1. Ba2YNbO6 in Fm-3m, +2.4% biaxial strain in the (001) plane: AM05 lowest optical phonon at the zone centre (negative if imaginary) -81.60 cm⁻¹
2. C14H12F12I2N2 in P-1, at 6 GPa: rVV10 (remark: doubtful) hole mass (harmonic mean over directions) 2.823 m_e
3. Cu2MgS2Se2Si in C2, no. 5: DFT-LDA calculated band gap 1.39 eV
4. N2TaTi2V in P4mm, no. 99: r2SCAN meta-GGA density of states within about 0.2 eV of the Fermi level 0.476 states/eV per atom
5. LiNbRuSi in F-43m, no. 216: DFT (PBEsol) density 7.096 g/cm³, mean distance to the nearest neighbour 2.592 Å, lattice constant a 5.985 Å, mean distance from the Nb site to its 8 nearest neighbours 2.592 Å
6. Hg5S2Te4Zn in Cm, no. 8: Stillinger-Weber (force field) bulk modulus 52 GPa
7. Cd2GeO4 (cadmium orthogermanate) in Pbam, no. 55: DFT (PBEsol) energy of formation -1.40 eV per atom
8. Pt2SnU2 in P4/mbm, no. 127, shear strain of +3% between the [100] and [001] directions: DFT (PBEsol) density of states within about 0.2 eV of the Fermi level 2.694 states/eV per atom, spin polarisation near the Fermi level 74.85 %, largest spin moment on one atom 1.620 μB, energy relative to the unstrained cell 2.293 meV/atom, shear stress 1.173 GPa